Simulation summary

With ωB97M-V/SMD//B3LYP-D4, we obtain for the first transition state (TS1) along the pathway by which H$_{2}$SO$_{4}$ breaks the In–P bond of In(OH)$_{2}$(H$_{2}$O)-PH$_{2}$ (a cluster representing InP) in water (3 further explicit waters, etchant at 1 mol/L, its parts already together, a path on which the metal first binds the new group; at this point: H transfer) a Wiberg bond index of the In–P bond to the leaving group of 0.73, an IAO charge on the central In atom of 1.43 e and an IAO atomic charge on the departing P atom of -0.01 e.